At the r²SCAN+rVV10 level, monoclinic Li₂Tl₂NpSe₄ in No. 12 shows a valence-band separation E_v1 − E_v2 within the VBM spin channel of 0.00 eV.
At the r²SCAN+U+rVV10 level, β-titanium trichloride shows a valence-band separation E_v1 − E_v2 within the VBM spin channel of 1.66 eV.
At the r²SCAN+U+rVV10 level, monoclinic thallium iron trichloride in No. 12 shows a valence-band separation E_v1 − E_v2 within the VBM spin channel of 0.21 eV.
At the r²SCAN+rVV10 level, C16H20Fe4MoN4O20 in I-42m shows a valence-band separation E_v1 − E_v2 within the VBM spin channel of 1.43 eV.